{"formula": "amorphous InGaZnO4 with a low mass density of 4.75 g cm⁻³", "case": "Zn atom (bonded to 4 O; to 5 O without the defect; 2.75 Å from the defect) at an O vacancy holding one H (charge +1; as H on metal; the missing O was bonded to 2 In, 1 Ga and 1 Zn; nearest metals Ga at 2.0 Å, In at 2.0 Å, In at 2.5 Å, Zn at 2.8 Å and Zn at 3.5 Å)", "xc": "LAK on r²SCAN geometries", "remark": "such values missed their lab check; a learned potential made the glass", "QCC C_Q for Zn-67 [MHz]": -44.4}